Simulation summary

Within r2SCAN (on a learned potential's structures, which DFT didn't relax again where its forces were small, with any size correction from that potential's own relaxations), Ba3Zr2O7 (space group I4/mmm) is found to have an Em (H_i, lowest-barrier path) of 0.571 eV.
Magnéli phase V₄O₇ was studied in r2SCAN+U (on a learned potential's structures, which DFT didn't relax again where its forces were small, with any size correction from that potential's own relaxations), where its Em (H_i, lowest-barrier path) equals 1.094 eV.